Computed values

Crystal & Symmetry & Functional & Density of states within about 0.4 eV of the Fermi level [states/eV per atom] \\
\hline
TiMo$_{5}$Al$_{2}$ & P$\bar{4}$m2, #115 & LDA & 0.678 \\